Simulation summary

Crystal; Case; Functional; Remark; Result
a-In-Ga-O (cation ratio In:Ga = 1:5); "Ga atom (neighbours O at 1.79, 1.83 and 1.87 Å; H at 1.64 Å; nearest metal Ga at 3.04 Å; 1.64 Å from the defect) at an O vacancy holding one H (charge +1; as H on metal; the missing O was bonded to 1 In and 2 Ga; nearest metals Ga at 1.7 Å, Ga at 1.8 Å, In at 2.6 Å, Ga at 3.3 Å and In at 3.7 Å)"; HSE06 on r2SCAN geometries; "such values missed their lab check; a learned potential made the glass; the sign means little, as η is near 1"; "quadrupole interaction constant C_Q of the ⁷¹Ga nucleus -12.0 MHz; quadrupolar asymmetry parameter ηQ 0.98"
non-crystalline In–Ga–Zn oxide with [In]:[Ga]:[Zn] = 3:2:1; "Ga atom (bonded to 4 O; 3.44 Å from the defect) at interstitial H (charge -1; as H on metal; nearest metals Zn at 1.8 Å, In at 1.8 Å, In at 2.7 Å, Zn at 3.3 Å and Zn at 3.3 Å)"; HSE06 on r2SCAN geometries; "such values missed their lab check; a learned potential made the glass; usually not the lowest form at this charge"; quadrupole interaction constant C_Q of the ⁷¹Ga nucleus 22.7 MHz